We ran r2SCAN meta-GGA on C on O's site with added F near the interface of amorphous SiO2 on amorphous InGaZnO4 (model 2) (4.0 Å into the amorphous InGaZnO4 from interface 1) (remark: one site in one model; shallow levels aren't counted; includes a wider rearrangement of the stack) and found that its only stable charge state within the gap of amorphous InGaZnO4 is 3 e.

We ran HISS on an O vacancy with added H and F near the interface of amorphous Al2O3 on amorphous InGaZnO4 (6.4 Å into the amorphous InGaZnO4 from interface 1) (remark: one site in one model; shallow levels aren't counted) and found that its only stable charge state within the gap of amorphous InGaZnO4 is 2 e.